DFT results

crystal; case; functional; remark; stable defect charge at E_F − E_V = 0, with E_V that of Si0.75Ge0.25 [e]; most stable defect charge when the Fermi energy is at the bottom of the Si0.75Ge0.25 conduction band [e]
near-interface Ge vacancy in SiO2/Si0.75Ge0.25(110) (Si0.75Ge0.25 pseudomorphic to Si); 2.6 Å from interface 2 on the Si0.75Ge0.25 side, site with 4 Si neighbors; DFT-r2SCAN; "one site in one model; shallow levels aren't counted; includes a wider rearrangement of the stack; the defect moves or rebonds away from this site"; 0.00; -1